Computed values

formula  system  theory  remark  result
low-cristobalite SiO2 (101) facet terminated by single silanols at 4.9/nm²  N atom (in C6H19AlHfN3O2; bonded to 2 C and Hf; one of 3 alike) of the adsorbed product of the step Al-O-H* + Hf(NMe2)4 → Al-O-Hf(NMe2)3* + HNMe2 (earlier: AlMe3 monomer binds at O-H and loses Me as CH4, then H2O replaces the grafted group's Me with OH, releasing CH4 (twice)), coverage 0.61 per nm²  PBEsol ΔSCF on r2SCAN+rVV10 geometries  its lab check passed, but had no case like this; the product may have lower forms  binding energy Eb of the nitrogen 1s level with respect to the vacuum level of the surface without adsorbates (calibrated to one measured line) 403.49 eV
adsorbate-free β-Si3N4(0001)  surface N atom (bonded to H and 2 Si; 0.3 Å below the adsorbate-free surface's top heavy atom) beside reacted HF (split into F (on Si) and H (on N)), coverage 0.67 per nm²  HSE06 ΔSCF on r2SCAN+rVV10 geometries  its lab check passed, but had no case like this; the surface is metastable, as it has a lower form; other products may be lower  binding energy Eb of the nitrogen 1s level with respect to the vacuum level of the surface without adsorbates (calibrated to one measured line) 403.66 eV; ΔEB(N 1s) relative to the substrate line 1.00 eV